We ran PBE0-D3(BJ)//ωB97X-D3(BJ) on gaseous RhCp(NCMe) (name: (acetonitrile)(cyclopentadienyl)rhodium) and found that its ΔE_elec(triplet − singlet) is 0.41 eV.